crystal  symmetry  system  functional  remark  substitution energy [eV]
CoGaB2O6  R-3  Cd substituting for Ga, 1 in 4  r²SCAN  doubtful: the run may have ended in a false, metastable or unconverged electronic or spin state  4.94
Ba3VO5  I4/mcm  K substituting for Ba (10-fold site), 1 in 12  r²SCAN  doubtful  1.30
AuK$_3$Sn$_4$  Pmmn  Bi substituting for Sn (site 2 of 2), site fraction 1/16  GGA-PBEsol  -  0.13
Al$_3$Ga$_3$N$_7$Sc  Cm  C substituting for N (site 3 of 7), site fraction 1/21  HSE  -  4.48
SiZr$_2$  I4/mcm  Mo substituting for Si, site fraction 1/8  r2SCAN-L  doubtful: it includes the strain energy of another functional's geometry  3.08
Hf2S  P63/mmc  C substituting for S, 1 in 8  DFT-LDA  doubtful: it includes the strain energy of another functional's geometry  3.11
NbPt$_3$  P2$_1$/m  Cd substituting for Nb (site 2 of 2), site fraction 1/8  GAM  -  1.46
Cu$_3$SbSe$_4$  I$\bar{4}$2m  Ta substituting for Sb, site fraction 1/4  r2SCAN+SOC  doubtful: it includes the strain energy of another functional's geometry  -1.54